{"formula": "La2FePtO6", "sg": "P-1", "xc": "r2SCAN+U", "C11 [GPa]": 227, "C12 [GPa]": 165, "C13 [GPa]": 103, "C22 [GPa]": 282, "C23 [GPa]": 121, "C33 [GPa]": 214}
{"formula": "RhCaO3", "sg": "P21/m, no. 11", "xc": "r2SCAN", "C11 [GPa]": 239, "C12 [GPa]": 80.2, "C13 [GPa]": 102, "C22 [GPa]": 378, "C23 [GPa]": 106, "C33 [GPa]": 255}
{"formula": "LaCu2SnN", "sg": "Cmcm", "xc": "r2SCAN", "C11 [GPa]": 159, "C12 [GPa]": 87.4, "C13 [GPa]": 77.9, "C22 [GPa]": 107, "C23 [GPa]": 76.4, "C33 [GPa]": 169}
{"formula": "InPt4Sr", "sg": "F-43m, no. 216", "xc": "r2SCAN", "C11 [GPa]": 197, "C12 [GPa]": 122, "C44 [GPa]": 52.3}
{"formula": "Mn8MoSc3", "sg": "P1, no. 1", "xc": "r2SCAN", "C11 [GPa]": 168, "C12 [GPa]": 29.7, "C13 [GPa]": 31.2, "C22 [GPa]": 157, "C23 [GPa]": 20.6, "C33 [GPa]": 160}
{"formula": "RhMoNbTa", "sg": "P4mm, no. 99", "xc": "r2SCAN", "C11 [GPa]": 356, "C12 [GPa]": 193, "C13 [GPa]": 164, "C33 [GPa]": 375, "C44 [GPa]": 76.0, "C66 [GPa]": 69.1}
{"formula": "DyZnGa", "sg": "P63/mmc", "xc": "r2SCAN", "C11 [GPa]": 189, "C12 [GPa]": 42.8, "C13 [GPa]": 48.7, "C33 [GPa]": 106, "C44 [GPa]": 71.4}
{"formula": "Mg2TiO4", "sg": "P4122", "xc": "r2SCAN", "C11 [GPa]": 284, "C12 [GPa]": 71.9, "C13 [GPa]": 126, "C33 [GPa]": 222, "C44 [GPa]": 108, "C66 [GPa]": 50.8}
{"formula": "RhCa3Sr", "sg": "P-1, no. 2", "xc": "r2SCAN", "C45 [GPa]": 0.2, "C46 [GPa]": -1.2, "C56 [GPa]": 1.9}
{"formula": "Nb6O13", "sg": "C2/m, no. 12", "xc": "r2SCAN", "C46 [GPa]": -3.7}
{"formula": "C12H8Cl2N2", "sg": "P21/c, no. 14", "xc": "r2SCAN+rVV10", "C46 [GPa]": 2.0}
{"formula": "Ga4Ni2CoY", "sg": "R-3m, no. 166", "xc": "r2SCAN", "C11 [GPa]": 233, "C12 [GPa]": 90.8, "C13 [GPa]": 63.5, "C33 [GPa]": 168, "C44 [GPa]": 61.3, "C14 [GPa]": -36.9}
{"formula": "Sn4In5Sr2", "sg": "C2/m, no. 12", "xc": "r2SCAN", "C44 [GPa]": 13.9, "C55 [GPa]": 13.6, "C66 [GPa]": 10.3, "C15 [GPa]": 0.1, "C25 [GPa]": -5.3, "C35 [GPa]": 5.0}
{"formula": "La2PtSi", "sg": "Amm2", "xc": "r2SCAN", "C11 [GPa]": 112, "C12 [GPa]": 59.7, "C13 [GPa]": 50.6, "C22 [GPa]": 118, "C23 [GPa]": 64.4, "C33 [GPa]": 79.4}
{"formula": "HfZnBa2Te5", "sg": "Cmc21, no. 36", "xc": "r2SCAN+rVV10", "C11 [GPa]": 78.4, "C12 [GPa]": 21.3, "C13 [GPa]": 27.5, "C22 [GPa]": 43.8, "C23 [GPa]": 25.6, "C33 [GPa]": 51.0}
{"formula": "CaV4O20P4", "sg": "P-1, no. 2", "xc": "r2SCAN+U", "C24 [GPa]": 6.4, "C25 [GPa]": -3.1, "C26 [GPa]": -10.5, "C34 [GPa]": 2.6, "C35 [GPa]": -15.6, "C36 [GPa]": -10.1}
{"formula": "Fe2Pd8Au", "sg": "C2/m", "xc": "r2SCAN", "C46 [GPa]": 2.0}
{"formula": "Y2ZnO4", "sg": "C2/m", "xc": "r2SCAN", "C11 [GPa]": 242, "C12 [GPa]": 109, "C13 [GPa]": 88.3, "C22 [GPa]": 191, "C23 [GPa]": 82.7, "C33 [GPa]": 229}
{"formula": "MnSe2O6", "sg": "P21/c, no. 14", "xc": "r2SCAN+U", "C11 [GPa]": 148, "C12 [GPa]": 30.3, "C13 [GPa]": 19.5, "C22 [GPa]": 38.6, "C23 [GPa]": 31.4, "C33 [GPa]": 62.6}
{"formula": "SrSbAsO6", "sg": "P312, no. 149", "xc": "r2SCAN", "C11 [GPa]": 263, "C12 [GPa]": 115, "C13 [GPa]": 55.3, "C33 [GPa]": 127, "C44 [GPa]": 44.6, "C15 [GPa]": 19.1}
{"formula": "Ti3PO2", "sg": "P-3m1", "xc": "r2SCAN", "C11 [GPa]": 243, "C12 [GPa]": 104, "C13 [GPa]": 129, "C33 [GPa]": 270, "C44 [GPa]": 117, "C14 [GPa]": 34.2}
{"formula": "Ti2O9P2", "sg": "C2/m, no. 12", "xc": "r2SCAN", "C11 [GPa]": 180, "C12 [GPa]": 89.9, "C13 [GPa]": 21.3, "C22 [GPa]": 408, "C23 [GPa]": 68.1, "C33 [GPa]": 146}
{"formula": "CdYbNa2Sb2", "sg": "Pmc21, no. 26", "xc": "r2SCAN+rVV10", "C11 [GPa]": 71.8, "C12 [GPa]": 23.9, "C13 [GPa]": 20.7, "C22 [GPa]": 63.7, "C23 [GPa]": 19.0, "C33 [GPa]": 60.4}
{"formula": "ordered Ba0.5Sr2.5Bi2", "sg": "C2/m, no. 12", "xc": "r2SCAN+rVV10", "C46 [GPa]": 0.0}
{"formula": "Ba6O5F", "sg": "C2/m, no. 12", "xc": "r2SCAN", "C11 [GPa]": 115, "C12 [GPa]": 46.7, "C13 [GPa]": 50.9, "C22 [GPa]": 115, "C23 [GPa]": 50.8, "C33 [GPa]": 112}
{"formula": "Nb5S2", "sg": "C2/c, no. 15", "xc": "r2SCAN", "C11 [GPa]": 274, "C12 [GPa]": 145, "C13 [GPa]": 158, "C22 [GPa]": 229, "C23 [GPa]": 159, "C33 [GPa]": 307}
{"formula": "Cd2Ge2AsP3", "sg": "C2", "xc": "r2SCAN", "C11 [GPa]": 117, "C12 [GPa]": 54.4, "C13 [GPa]": 37.2, "C22 [GPa]": 106, "C23 [GPa]": 52.7, "C33 [GPa]": 123}
{"formula": "Ga2Au2Ni", "sg": "P21/m, no. 11", "xc": "r2SCAN", "C44 [GPa]": 46.3, "C55 [GPa]": 42.8, "C66 [GPa]": 45.9, "C15 [GPa]": 0.2, "C25 [GPa]": 4.6, "C35 [GPa]": 9.8}
{"formula": "ordered SrMg2.5Zn2.5", "sg": "Pmmm, no. 47", "xc": "r2SCAN", "C44 [GPa]": 24.7, "C55 [GPa]": 33.1, "C66 [GPa]": 37.2}
{"formula": "Sn4MgSe5", "sg": "R-3m, no. 166", "xc": "r2SCAN+rVV10", "C11 [GPa]": 93.6, "C12 [GPa]": 34.3, "C13 [GPa]": 44.7, "C33 [GPa]": 86.4, "C44 [GPa]": 44.9, "C14 [GPa]": 14.8}
{"formula": "Mo2Lu2C3", "sg": "C2/m, no. 12", "xc": "r2SCAN", "C46 [GPa]": 9.9}
{"formula": "CuAg2S2", "sg": "Immm, no. 71", "xc": "r2SCAN", "remark": "elastically unstable", "C44 [GPa]": -3.3, "C55 [GPa]": 16.7, "C66 [GPa]": 3.6}